Simulation summary

Formula  Space group  System  Functional  Remark  Result
reaction Ni(EtCp)2(g) + 5 CH3CH2OH(g) → Ni(s) + 5 CH3CHO(g) + 7 C2H4(g)  -  -  ωB97M(2) with measured sublimation enthalpies  the same calculation in ωB97M-V missed its lab check  reaction enthalpy at 298 K 6.21 eV
rutile TiO2  P42/mnm  Pt on Ti's site, net spin 2 μB at charge +2 and 1 μB at charge +1  HISS  the spin is unsure; the carrier changes its orbital on the way; depends on the cell's size; from an extrapolated curve; such barriers missed their lab check, and real ones can be far lower  classical capture barrier from the configuration-coordinate curves (electron capture at charge +2) 1.33 eV
Si(111), with one OH on each top Si atom  -  band of the Si-O stretch of OH bonded to Hf and Si (2 modes per cell) at the reacting site after the step O-H* + HfCl4 → O-HfCl3* + HCl, 1.2 nm² cell  GGA-PBEsol  not checked against measurements; an idealized termination; the product may have lower forms; rough, from few k-points  infrared intensity (per cell, summed over both in-plane directions) 170 km/mol
β-Ga2O3  C2/m  Be–Ti complex (Be_{Ga}–Ti_{Ga}), charge +1, spin 1/2, on the Ga site with 4 O at a mean 1.84 Å and the Ga site with 6 O at a mean 2.00 Å, about Cs symmetry, nucleus: Ga with 6 O at 1.91 to 2.10 Å, 2.1 Å from the atom with the most spin, mean of 2 alike  PBEsol on HSE06 geometries  -  quadrupole coupling eQVzz/h of ⁶⁹Ga 16.2 MHz; net spin on the atom (in its Voronoi cell) -0.006 electrons
Co substituting for Ti at the coherent interface of C54 TiSi2(001) with O-terminated α-quartz SiO2(0001)  -  one solute atom per 0.59 nm², matched at 1:1 surface cells, rotated by 0.1°, SiO2 strained by -2.9% and -3.4%, with a the shortest axis and c the longest  GGA-PBEsol  the same calculation in r2SCAN missed its lab check; an idealized interface, with no sites tried inside the SiO2; the conductor would break within itself first; the fracture surfaces are metastable; the bare oxygen-rich face may have a lower form  Rice-Wang change in the work of separation per solute atom (negative if embrittling) (solute on the TiSi2 fracture surface) -1.05 eV
amorphous Al2O3 slab carrying 7.2 F atoms per nm² of surface  -  etch step HF(g) → F (on 1 Al) + H (on 1 O), with the surface's O-Al and O-Al parted (HF splitting its H-F bond, starting over Al and O), 1.11 nm² cell  transition-state theory on r2SCAN+rVV10  not checked against measurements; one patch of a glass that a learned potential made; the surface is metastable, as it has a lower form  log10 of the rate constant of crossing the barrier in s⁻¹ (from the adsorbed state, 25 °C) 6.8; log10 of the rate constant of crossing the barrier in s⁻¹ (from the adsorbed state, 250 °C) 9.5; log10 of the rate constant of crossing the barrier in s⁻¹ (from the adsorbed state, 600 °C) 11.0
4H-SiC  -  Ti–O complex (Ti_{Si}–O_{i}), 4H polytype, charge 0, on the C site with 4 Si at 1.88 to 1.90 Å and the Si site with 4 C at 1.88 to 1.89 Å, atom: Ti with 1 O at 1.91 Å and 4 C at 2.01 to 2.04 Å, part of the defect  HSE06 ΔSCF on r2SCAN geometries  such values missed their lab check, which had only other elements  core-level Ti 2p binding-energy shift (relative to Ti on Si's site at charge 0) -0.20 eV
amorphous oxide of Ga and Zn in the atomic ratio 5:1  -  O atom (bonded to 2 Ga and 1 Zn; 2.78 Å from the defect) at an O vacancy with one H 2.2 Å away (charge -1; as H on metal; the missing O was bonded to 2 Ga and 1 Zn; the metals nearest to the vacant site are Ga at 1.4 Å, Ga at 1.6 Å, Zn at 2.4 Å, Ga at 2.7 Å and Zn at 3.1 Å)  r²SCAN  such values missed their lab check; a learned potential made the glass; metals trap two of the electrons  quadrupole coupling C_Q of ¹⁷O 5.88 MHz; field-gradient asymmetry η 0.45
aqueous-phase rupture of the Si–N linkage in Si(CH3)3-NHSiH3, a cluster mimicking SiCN, by a pair of HF molecules  -  3 further explicit waters, etchant at 1 mol/L, its parts already together, associative path  ωB97M-V/SMD//B3LYP-D4  this method missed its lab check; ωB97M-V's Si-N barriers are far below those from measured etch rates  Gibbs energy barrier at 25 °C (largest rise from the reactants or any minimum reached first) 31.6 kJ/mol; log10 of the Eyring rate per bond in s⁻¹ (25 °C, 1 mol/L of preassociated etchant) 7.3
reaction Ru(PhEt)(chd)* → Ru(cyclo[C(CH2CH2)CHCHCHCHCH])(chd)* + H* on Ru(10-15) precovered with 5.9 CO per nm²  -  1.69 nm² cell, PhEt: ethylbenzene, chd: 1,3-cyclohexadiene  harmonic transition-state theory on r2SCAN+rVV10//rev-vdW-DF2  the same calculation in rev-vdW-DF2 missed its lab check on clean surfaces' barriers; a bond is so stretched that an adsorbate may be little more than its pieces; an adsorbate's ring lies on the surface, and has nearly left its metal; may be too fast, as any rise to the separated fragments isn't counted  log10 of the forward rate constant in s⁻¹ (200 °C) 5.2; log10 of the forward rate constant in s⁻¹ (300 °C) 6.5; log10 of the forward rate constant in s⁻¹ (400 °C) 7.4
fluorinated (111)-oriented slab of bixbyite In2O3 with 3.4 × 10¹⁴ fluorine atoms per cm²  -  reaction In* + 3 F* + 3 HI(g) → In vacancy + InI3(g) + 3 HF(g) at a top In atom (originally bonded to 3 O and 3 F), 1.78 nm² cell  r2SCAN+rVV10  this method missed its lab check on which materials etch  overall reaction energy per atom removed 3.76 eV
α-quartz SiO2  P3_221  Ge–Sn complex (Ge_{Si}–Sn_{Si}), charge -1, spin 1/2, about C1 symmetry  HSE06  a lower, rearranged state exists  net spin on all the Ge atoms 0.01 electrons; net spin on all the O atoms 0.56 electrons; net spin on all the Si atoms 0.01 electrons; net spin on all the Sn atoms 0.41 electrons